Simulation summary

Compound & Case & Functional & Remark & Result \\
\hline
CH$_{3}$C(C)CHC(CH$_{3}$)CO adsorbed on the Ru (0001) facet & - & rev-vdW-DF2 & - & adsorbate net charge from Bader charge analysis -1.09 e; ΔWF on adsorption, 1.02 nm² per adsorbate -0.71 eV; highest-frequency harmonic mode of the adsorbate 3015 cm⁻¹ \\
SiF$_{3}$ adsorbed on the Mo (321) facet & - & rev-vdW-DF2 & - & adsorbate net charge from Bader charge analysis -0.78 e; ΔWF on adsorption, 1.11 nm² per adsorbate 0.35 eV; highest-frequency harmonic mode of the adsorbate 793 cm⁻¹ \\
GaMe3 adsorbed on Si(111), with one CH3 on each top Si atom & adsorbed without dissociation, 0.87/nm² & r²SCAN+rVV10 & - & Q$_{Bader}$(adsorbate), net -0.02 e; adsorbate-induced shift of the vacuum level 0.13 eV \\
HfF$_{4}$/α-cristobalite SiO$_{2}$(101), single-silanol density 4.9 nm⁻² & adsorbed without dissociation, 0.61/nm² & r²SCAN+rVV10 & - & Q$_{Bader}$(adsorbate), net -0.07 e; adsorbate-induced shift of the vacuum level 0.60 eV \\
CH$_{2}$CH(CH$_{2}$)O adsorbed on the Rh (211) facet & - & rev-vdW-DF2 & - & adsorbate net charge from Bader charge analysis -0.62 e; ΔWF on adsorption, 1.07 nm² per adsorbate -0.31 eV; highest-frequency harmonic mode of the adsorbate 2998 cm⁻¹ \\
PH3 adsorbed on TiN(111), with a full layer of O in the places of the next N, and H on one O in three & coverage 1.08 per nm², intact & r²SCAN+rVV10 & an idealized termination & Q$_{Bader}$(adsorbate), net 0.05 e; Φ(with adsorbate) − Φ(without adsorbate) -0.17 eV \\
atomic N adsorbed on fluorinated monoclinic HfO2(001), with 7.6 bridging F per nm² & adsorbate density 0.95 nm^-2 & r²SCAN+rVV10 & one of several forms of this termination; the surface is metastable, as it has a lower form; a bond of the surface opens & Q$_{Bader}$(adsorbate), net -0.58 e; adsorbate-induced shift of the vacuum level 0.25 eV; absolute value of the Hirshfeld magnetic moment on the adsorbate 0.46 μ_B \\
Mn2(CO)10 adsorbed on hydroxylated α-Al2O3(0001), with 15.3 bridging OH per nm² & coverage 0.73 per nm², intact & r²SCAN+rVV10 & - & Q$_{Bader}$(adsorbate), net -0.02 e; adsorbate-induced shift of the vacuum level 0.10 eV \\